crystal; space group; case; theory; remark; result
amorphous InGaZnO4 of low density (4.75 g/cm³); -; "In atom (neighbours O at 2.08, 2.09 and 2.16 Å; nearest metal Ga at 3.32 Å; 2.11 Å from the defect) with the most spin in its sphere at an O vacancy (charge +1; the missing O was bonded to 2 In and 1 Zn; nearest metals In at 2.1 Å, Zn at 2.5 Å, In at 2.5 Å, Ga at 3.1 Å and Ga at 3.6 Å)"; LAK on r²SCAN geometries; "not checked against measurements; a learned potential made the glass; the isotropic part lacks core polarization; this form is never the stable one in HSE06"; "a_iso(¹¹⁵In) 5085 MHz; weakest principal hyperfine coupling to the indium-115 nucleus 4990 MHz; middle eigenvalue of the In-115 hyperfine matrix (ordered by magnitude) 4992 MHz; ¹¹⁵In HFCC (largest-magnitude principal component) 5272 MHz"
otherwise clean 2×1-reconstructed Si(001) under an in-plane strain of +3.0%; -; reaction H* + H* → H2(g) (recombinative desorption) at the two atoms of one dimer (Si-H and Si-H), A = 2.51 nm² per surface cell; transition-state theory on HSE06-D3(BJ)//r²SCAN+rVV10; r2SCAN+rVV10 missed its lab check on barriers; "log10 of the rate constant in s⁻¹ at 400 °C -4.4; log10 of the rate constant in s⁻¹ at 600 °C -0.3; log10 of the rate constant in s⁻¹ at 800 °C 2.3; log10 of the rate constant in s⁻¹ at 1000 °C 4.1"
atomic I adlayer on Si/Ti-terminated Ti5Si3(0001); -; in-plane cell area 1.44 nm²; RPBE//rev-vdW-DF2; "not checked against measurements; its magnetic state may differ from rev-vdW-DF2's; the program warned about an electronic state"; "mean formation energy per adsorbate at 0.7 per nm², against I2(g) -2.40 eV; mean formation energy per adsorbate at 1.4 per nm², against I2(g) -2.39 eV; mean formation energy per adsorbate at 3.5 per nm², against I2(g) -1.73 eV; mean formation energy per adsorbate at 5.6 per nm², against I2(g) -1.26 eV; mean formation energy per adsorbate at 6.9 per nm², against I2(g) -0.99 eV"
HfO2; -; recoiling O atom, monoclinic baddeleyite structure, axes a < b < c, β = 99°, bonded to 3 Hf, 192-atom cell at 0 K, kicked about 3° off the line of one of its bonds, towards that neighbour, 3° from pointing at a bonded neighbour, 68° from the c axis, on a line that passes 0.1 Å from the Hf atom 2.0 Å ahead; r²SCAN molecular dynamics; "this method missed its lab check in oxides; the pseudopotentials are a few % off in the closest collision; from the kinematics of one head-on collision with a free atom"; "minimum incident Xe ion energy to transfer the threshold displacement energy (any surviving defect) 88.3 eV; minimum incident electron energy to transfer the threshold displacement energy (any surviving defect) 207 keV"
the reaction Ru(acac)2* + O* → Ru(CH3C(O)CHC(CH2)O)(acac)* + OH* on Ru(10-11); -; acac: acetylacetonate; rev-vdW-DF2; this method puts whole depositions too far uphill; reaction energy E_rxn, non-interacting separate adsorbates -0.13 eV
Hf0.25Zr0.75O2:Ce (Pca2₁, Ce on 3.12% of cation sites); -; fully relaxed (zero stress), one Zr24Hf7CeO64 SQS realization, single ferroelectric domain, Voigt axes 1 ∥ long lattice vector and 3 ∥ P counted from fluorite; r2SCAN meta-GGA; not checked against measurements; "piezoelectric charge constant d33 -2.0 pm/V; piezoelectric charge constant d31 -3.7 pm/V; piezoelectric charge constant d32 -2.6 pm/V; piezoelectric charge constant d15 -3.4 pm/V; piezoelectric charge constant d24 8.1 pm/V; film piezoelectric modulus d33,f under substrate clamping, along c -3.95 pm/V"
a-SiO2 with a low mass density; -; one HF molecule, energetically preferred site in one glass model, centered 2.49 Å from the nearest atom of the unperturbed network, closest approach H–O at 1.59 Å, guest at rest; r²SCAN+rVV10; the glass is a bond-switching model; "highest harmonic eigenfrequency of the guest with the glass immobilised 3360 cm^-1; 2nd highest harmonic vibrational wavenumber of the guest in the rigid glass 880 cm^-1; 3rd highest harmonic frequency of the guest (host atoms fixed) 680 cm^-1; 4th highest harmonic frequency from the guest-only partial Hessian 240 cm^-1; 5th highest harmonic frequency from the guest-only partial Hessian 130 cm^-1; 6th highest harmonic frequency from the guest-only partial Hessian 100 cm^-1"
Cu4BaAs2; #166; structure optimized with r2SCAN; r²SCAN with spin–orbit coupling + Boltzmann transport with a constant mean free path; not checked against measurements; "three-axis average of the transverse orbital MR at a field-mean free path product of 100 T nm 1.1 %; three-axis average of the transverse orbital MR at a field-mean free path product of 1000 T nm 42 %; longitudinal Lorentz-force magnetoresistance Δρ/ρ_0 (three-axis mean, B × mean free path = 100 T nm) 0.43 %; longitudinal Lorentz-force magnetoresistance Δρ/ρ_0 (three-axis mean, B × mean free path = 1000 T nm) 13 %"
wurtzite GaN with Ca on 8.33% of the cation sites and Ge on 8.33% of the cation sites; -; stress-free, one quasi-random Ga40Ca4Ge4N48 cell; DFT-LDA; not checked against measurements; c-axis longitudinal speed of sound under open-circuit conditions 7.66 km s⁻¹
gas-phase dissociative electron attachment e⁻ + InHEt → InEt + H⁻; -; -; ωB97M-V//ωB97X-D3(BJ); not checked against measurements; thermodynamic threshold (T = 0 K) 0.71 eV
orthorhombic PtSi; Pnma; -; r²SCAN+rVV10//rev-vdW-DF2; -; formation enthalpy at 298 K including harmonic vibrational contributions -0.686 eV/atom
gaseous IrBr; -; -; ωB97M-V//PBE0-D3(BJ); spin-orbit coupling is treated only roughly; E_BS(M_S = 0) − E(S = 1) 34.6 kJ mol⁻¹